Computed values

RS-DDH run on CdZnSi₂SbP₃ (P1) finished: theoretical bandgap energy = 1.46 eV